First-principles data

| formula | case | method | remark | segregation energy relative to the film midplane, with E_seg < 0 meaning segregation is favourable [eV per Mg] |
|---|---|---|---|---|
| free-standing rutile (P42/mnm) TiO2(110) slab with 6 cation layers | 2×1, bare, 1 Mg for Ti and 1 O vacancy per cell (38 Å²), dopants in the cation layer just beneath the outermost one | PBEsol on r2SCAN+rVV10 geometries | the same calculation in r2SCAN+rVV10 missed its lab check | 0.076 |